Calculated properties

r²SCAN predicts that a neutral vacancy on the Al sublattice in ZnGaAlSe4 (I-4, no. 82) has a vacancy-induced Δμ_tot of 3 μ_B.
r²SCAN predicts that a neutral vacancy on the La sublattice in LaAuAl (Pnma, no. 62) has a vacancy-induced Δμ_tot of 0.00 μ_B.
r²SCAN predicts that a neutral N vacancy in Ca2NiCoN2 (P42/mnm) has a vacancy-induced Δμ_tot of 1.01 μ_B.
r²SCAN gives a neutral vacancy on the O sublattice in magnesium orthovanadate (Cmce, no. 64) a vacancy-induced Δμ_tot of 0.00 μ_B.
r²SCAN gives a neutral vacancy on the Pd sublattice in Gd3Pd2In3 (P-62m, no. 189) a vacancy-induced Δμ_tot of 0.00 μ_B.
r²SCAN predicts that a neutral vacancy on the B sublattice in magnesium metaborate (C2/c, no. 15) has a vacancy-induced Δμ_tot of 1 μ_B.
r²SCAN predicts that a neutral vacancy on the Al sublattice in aluminate sodalite Ca4Al6O12Te has a vacancy-induced Δμ_tot of 1 μ_B.
r²SCAN predicts that a neutral O vacancy in CaNi4O8 (R-3m) has a vacancy-induced Δμ_tot of 2 μ_B.
HSE predicts that a neutral vacancy on the O sublattice in beta-sodium gallate has a vacancy-induced Δμ_tot of 0.00 μ_B.
r²SCAN gives a neutral Co vacancy in TiFeCoSi (F-43m) a vacancy-induced Δμ_tot of 1.93 μ_B.
r²SCAN gives a neutral vacancy on the O sublattice in triclinic bismuth tantalate a vacancy-induced Δμ_tot of 0.00 μ_B.
r2SCAN+rVV10 gives a neutral Ag vacancy in AgMg2GaS4 (Pmn21) a vacancy-induced Δμ_tot of 0.00 μ_B.
r²SCAN predicts that a neutral O vacancy in Ga2Si2O7 (P21/c) has a vacancy-induced Δμ_tot of 0.00 μ_B.
r2SCAN+rVV10 predicts that a neutral vacancy on the S sublattice in Tl3InS2 (C2/m, no. 12) has a vacancy-induced Δμ_tot of 0.00 μ_B.
r²SCAN gives a neutral vacancy on the O sublattice in orthorhombic perovskite samarium scandate (remark: 4f moments left out) a vacancy-induced Δμ_tot of 0.00 μ_B.
r²SCAN gives a neutral Sc vacancy in ScZnAl2 (P4/mmm) a vacancy-induced Δμ_tot of 0.00 μ_B.